DFT results

Within r2SCAN ΔSCF on r2SCAN+rVV10 geometries, a surface Y atom (bonded to 5 O, and to O of the adsorbate; 1.4 Å below the adsorbate-free surface's top heavy atom; one of 3 alike) beside reacted acetic acid (split into C2H3O2 (on Y) and H (on O)) on fluorinated bixbyite Y2O3(111) slab with 3.1 bridge-site F atoms per nm² of surface (coverage 0.52 × 10¹⁴ cm⁻²) (remark: its lab check passed, but had no case like this; its calibration, in a metal, may not carry over; other products may be lower; less sure for a transition metal in a compound) is found to have a core-level Y 3d5/2 binding energy (from the vacuum level of the adsorbate-free surface, calibrated to one measured line) of 161.42 eV.